[optB88-vdW] ScAuO2 [P63/mmc], -1% biaxial strain in the (0001) plane: calculated smallest direct gap = 1.962 eV
[PBEsol] CdSnSb2 [I-42d]: heat of formation = 0.01 eV per atom